Computed values

| Compound | System | Method | Remark | Reaction barrier referenced to the separately adsorbed reactants [eV] |
|---|---|---|---|---|
| reaction Ir(EtCp)(chd)* + O* → Ir(EtCp)* + cyclo[CH(O)CHCH2CH2CHCH]* on Ir(111) precovered with 7.4 O per nm² | 1.61 nm² cell, chd: 1,3-cyclohexadiene | rev-vdW-DF2 | this method missed its lab check on clean surfaces' barriers; includes a transfer of charge that depends on the cell, and is probably overstated; an adsorbed state may be short-lived; DFT didn't follow the whole path | 1.39 |
| the reaction OC(O)CHC(O)O* + O* → OC(O)CC(O)O* + OH* on Pt(111) | - | RPBE//rev-vdW-DF2 | - | 1.57 |
| the reaction CH2C(O)CHC(CH)O* + O* → CH2C(O)CHC(C)O* + OH* on Rh(100) | - | optB88-vdW//rev-vdW-DF2 | the same calculation in rev-vdW-DF2 missed its lab check | 1.10 |
| the reaction Mo(C6H6)(CO)3* + O* → Mo(CO)3* + cyclo[CH(O)CHCHCHCHCH]* on Mo(110) precovered with 9.1 O per nm² | 1.75 nm² cell | r²SCAN+rVV10//rev-vdW-DF2 | the same calculation in rev-vdW-DF2 missed its lab check on clean surfaces' barriers; the path's real top is probably higher; only an estimate, as no saddle converged | 4.47 |